## Cu8ZrSi3S12 [#1]
B3LYP results
net magnetization: 0.00 μB/atom

## DyHf4Ru5 [R-3m]
r2SCAN results
atomic volume: 17.3 Å³/atom

## K3Cr(O2)4 [#121]
r2SCAN+U results
bulk modulus K: 40 GPa

## InSiSe3 [#148]
rev-vdW-DF2 results
enthalpy of formation: -0.48 eV per atom

## ordered BeCdSi2As3.875P0.125 [#1]
r2SCANh results
calculated band-gap energy: 1.93 eV

## TaCoSi [#62], (112) surface, no spin
r2SCAN results
surface energy per unit area: 2.78 J m⁻²

## Cu2BeSiS4 [I-4]
r2SCAN+rVV10 results
modulus of elasticity in shear: 48 GPa
Young's modulus E: 123 GPa

## KGaTe2 [#122]
r2SCAN results
crystal density: 4.15 g cm⁻³
energy above the convex hull of competing phases: 34 meV atom⁻¹
cohesive energy Ec: 2.87 eV per atom

## ZrIn [#123]
r2SCAN results
net magnetization: 0.00 μB/atom

## LaPm2Si4 [#71]
r2SCAN results
enthalpy of formation: -0.82 eV per atom

## Mn5Co6Ga [#71], (101) surface
r2SCAN results
WF: 4.20 eV

## Tl3GeTe3 [#2]
HSE06 results
calculated smallest direct gap: 1.07 eV
calculated SOC-corrected band gap: 0.91 eV